## MgO (space group Fm-3m), fully relaxed (001)[110] shear deformation
DFT-r2SCAN results
true stress in shear at 21% strain: 25.1 GPa
true stress in shear at 24.5% strain: 25.6 GPa
true stress in shear at 26.2% strain: 25.3 GPa
true stress in shear at 28% strain: 24.5 GPa

## the reaction SiHCl3* → SiCl3* + H* on Ni-terminated δ-Ni2Si(100) (axes b < a < c)
rev-vdW-DF2 results
remark: this method missed its lab check; it probably has a faster way to split
energy barrier for the surface reaction from the adsorbed initial state: 0.04 eV
energy of the activated complex relative to the reactant in the gas phase: -1.53 eV

## symmetric [1-100] tilt GB on the (22-43) plane in hcp Hf
DFT-PBEsol results
remark: the same calculation in r2SCAN missed its lab check
grain boundary energy: 0.822 J m⁻²

## Ge-H hydrolysis of GeH2(GeH3)-H by H2O (Ge cluster model, aqueous), in neat water with 3 additional explicit waters, direct route without adduct formation
LC-ωPBE-D3(BJ)/SMD//B3LYP-D4 results
remark: this method missed its lab check; ωB97M-V's barriers for Ge and SiGe are far above those from measured etch rates
maximum Gibbs energy rise from the reactants or any minimum to a later transition state at 25 °C: 189.8 kJ/mol
common logarithm of the transition-state theory (TST) rate per bond per second in pure water at 25 °C: -20.5

## Si(110) with adsorbed H covering the rest of the surface, band of the scissor of AsH2 bonded to Si (one mode per cell) at the reacting site after the step AsH3(g) → AsH2* + H* (at two bonded surface atoms (bare Si and bare Si)), lateral cell size 1.3 nm²
DFT-PBEsol results
remark: not checked against measurements; the product may have lower forms
infrared intensity I_⊥ (per cell, field perpendicular to the surface plane): 0.0 km/mol

## cyclo[C(CHCH2)CHCH(O)CHCHCH] surface species on molybdenum (111)
RPBE//rev-vdW-DF2 results
remark: the same calculation in rev-vdW-DF2 missed its lab check
formation energy relative to CH4(g), H2O(g) and H2(g): 8.97 eV

## gas-phase dissociative electron attachment e⁻ + Me2NNH2 → CH3N(CH2)NH2⁻ (as loosely held pieces) + H, parent molecule: 1,1-dimethylhydrazine
B2GP-PLYP-D3(BJ)//ωB97X-D3(BJ) results
remark: not checked against measurements
thermochemical threshold E_th(0 K): 2.67 eV

## gas-phase dissociative ionization e⁻ + TaCl4(OSiMe3) → TaCl4⁺ + OSiMe3 + 2 e⁻
r2SCAN-D4//ωB97X-D3(BJ) results
remark: not checked against measurements
thermochemical threshold E_th(0 K): 11.88 eV

## HfSiO4 (space group I41/amd), vacancy of Hf, charge 0
DFT-r2SCAN results
remark: such values missed their lab check
initial-state Si 2p core-level binding-energy shift relative to the perfect crystal, averaged over 2 atoms 3.6 Å from the defect center: -0.55 eV

## amorphous InGaZnO4, In atom (bonded to 5 O and 1 H; to 6 O without the defect; 2.07 Å from the defect) at an O vacancy holding one H (charge +1; as H on metal; the missing O was bonded to 1 In and 3 Zn; nearest metals Zn at 1.8 Å, Zn at 2.0 Å, In at 2.2 Å, Zn at 2.6 Å and Ga at 3.3 Å)
LAK on r2SCAN geometries results
remark: such values missed their lab check, which had only other elements; a learned potential made the glass
¹¹⁵In C_Q: 172 MHz

## Ta2N (space group P-3m1)
r2SCAN with spin–orbit coupling + Boltzmann transport results
remark: the same calculation in r2SCAN missed its lab check
phonon-limited electron mean free path at 295 K along the a axis, calculated as ρλ divided by the phonon-limited resistivity: 5.08 nm
electron mean free path in the c direction at 295 K, as the ρλ product over the electron-phonon resistivity: 5.91 nm
current-weighted electron MFP along a at 295 K: 5.43 nm
electron mean free path along [001], weighted by contribution to the current, at 295 K: 6.16 nm

## surface reaction CHCH2OH* + O* ⟶ CCH2OH* + OH* on the Ru(0001) slab
harmonic transition-state theory on optB88-vdW//rev-vdW-DF2 results
remark: the same calculation in rev-vdW-DF2 missed its lab check on barriers
base-10 logarithm of the per-site forward rate constant in s⁻¹ at 200 °C and unit coverages: -1.9
base-10 logarithm of the per-site forward rate constant in s⁻¹ at 300 °C and unit coverages: 0.8
base-10 logarithm of the per-site forward rate constant in s⁻¹ at 400 °C and unit coverages: 2.8
log10 of the reverse reaction rate per site in s⁻¹ at unit coverages and 300 °C: 2.7

## amorphous phase of In-Ga-Zn-O with 4:2:3 cation stoichiometry, In atom (bonded to 6 O and 1 H; to 6 O without the defect; 2.38 Å from the defect) at interstitial H (charge -1; as H on metal; nearest metals In at 1.7 Å, In at 2.4 Å, In at 3.1 Å, Zn at 3.3 Å and Zn at 3.6 Å)
LAK on r2SCAN geometries results
remark: such values missed their lab check, which had only other elements; a learned potential made the glass; usually not the lowest form at this charge
¹¹⁵In C_Q: -319 MHz

## bare TiN(100), reaction MoCl5 → MoCl4* + Cl* at a full inhibitor layer of trimethoxy(phenyl)silane (bound by SiPh(OMe)3 → SiC8H11O2* + CH3O*; 1.1 per nm²), less one molecule per cell,, 1.78 nm² cell, gas at 10 Pa
transition-state theory on optB88-vdW//r2SCAN+rVV10 results
remark: not checked against measurements; the product can fall back, so it assumes a further step that takes 1 s; with estimated vibrations
log10(net TOF / s⁻¹) at 250 °C, without competing reactions: 2.5
log10(net TOF / s⁻¹) at 400 °C, without competing reactions: 2.0
log10(net TOF / s⁻¹) at 550 °C, without competing reactions: 1.8

## formation of TaBr4 and HBr from TaBr5 and a free H atom via gas-phase abstraction
PBE0-D3(BJ)//ωB97X-D3(BJ) results
remark: the same calculation in ωB97M-V missed its lab check on transition metals' reaction enthalpies; strong spin-orbit coupling is left out
enthalpy of reaction at 298 K: -85.4 kJ/mol

## antipolar o-Hf0.5Zr0.5O2 (Pbca) with 6.25% of cation sites occupied by Sc and 6.25% by Ta, zero pressure, one Hf14Zr14Sc2Ta2O64 SQS
DFT-r2SCAN results
remark: not checked against measurements
energy difference from the polar Pca2_1 phase, E − E(Pca2_1): -11.6 meV per formula unit

## t-HfO2 (101) slab in vacuum (P42/nmc, 5 cation layers), indexed with a = 3.6 Å, b = 3.6 Å, c = 5.2 Å, 1 × (O → 2 Cl) per 45 Å² surface cell on each side
r2SCAN+rVV10 results
remark: not checked against measurements
longitudinal surface stress along the 7.13 Å edge of the surface cell (negative if compressive): 1.63 N/m
surface stress f_⊥ (perpendicular to the 7.13 Å cell edge, positive for tension): 3.01 N/m
abs. shear surface stress (along the 7.13 Å cell axis): 0.23 N/m

## P substituting for Al at the (211) twin boundary in θ-CuAl2, solute coverage of 1.36 nm⁻²
r2SCAN + Landauer transport results
remark: this method missed its lab check on pure metals' clean boundaries; may include another fault beside the boundary; may not be converged
Δγ_GB (specific resistance change from the clean GB): 0.133 fΩ m²
resistance-area product: 1.05 fΩ m²
⟨R⟩, average electron reflection probability: 49.9 %
conductance per area from the Landauer formula: 0.4770 ×10¹⁵ S/m²

## HfSi2 (space group Cmcm), O substituting for Si in an off-center position, 4c Si position, closest atom Si at 2.39 Å
r2SCAN + defect scattering theory results
remark: not checked against measurements
average residual resistivity per at.% over crystal directions, dilute limit: 46.9 μΩ cm per at.%
specific residual resistivity along the a axis (dilute limit): 32.9 μΩ cm per at.%
b-axis residual resistivity per atomic percent in the dilute limit: 76.3 μΩ cm per at.%
residual resistivity increase per at.% of defects along [001], dilute limit: 31.6 μΩ cm per at.%

## wurtzite-phase Al0.67Sc0.33N in which 4.17% of the anions are replaced by carbon and 4.17% by oxygen, zero pressure, one Al32Sc16C2N44O2 SQS
r2SCAN+rVV10 results
effective coordination number of O: 3.6
mean bond length at O sites: 1.954 angstrom
effective coordination number of C: 4.1
mean bond length at C sites: 2.003 angstrom

## a-GeO2, reaction Ge-O + H2 → Ge-H + H-O of one molecule with one Ge-O bond, scission of a representative 1.75 Å bond, with 4 O around the attacked germanium and 2 Ge subtending 132° at the leaving oxygen
PBE0-D3(BJ) on r2SCAN+rVV10 geometries results
remark: the same calculation in r2SCAN+rVV10 missed its lab check on reaction energies; a learned potential made the glass; reducing the cations instead may be far more favourable
reaction energy relative to the gas-phase molecule and the pristine glass (negative = exothermic): 0.42 eV

## bare β-Si3N4(0001), Cl atom (bonded to Si, and to Si of the surface; Cl-Si 2.20 Å, Cl-surface Si 2.26 Å; one of 2 alike) of intact adsorbed SiCl4, coverage 0.67 per nm²
r2SCAN ΔSCF on r2SCAN+rVV10 geometries results
remark: its lab check passed, but had no case like this; the surface is metastable, as it has a lower form; at best metastable, as a reacted form is lower
Cl 2p3/2 binding energy (referenced to the vacuum level of the adsorbate-free surface, calibrated to one measured line): 206.62 eV

## *CH3CH(CH3)NCHC → *CH3C(CH3)NCHC + *H on CoSi2(111) (Si-terminated)
r2SCAN+rVV10//rev-vdW-DF2 results
remark: not checked against measurements
reaction energy with each species adsorbed separately: 0.36 eV

## coincidence interface of Cu(111) with O-terminated α-quartz SiO2(0001), near-coincidence 4:1 cell, rotated through 0°, SiO2 layer under 2.8% and 2.8% in-plane strain
DFT-PBEsol results
remark: not checked against measurements; an idealized interface; the bare oxygen-rich face may have a lower form; the clean interface may be only metastable
work of separation for cleavage within the Cu, with its interfacial layer left attached: 3.32 J m⁻²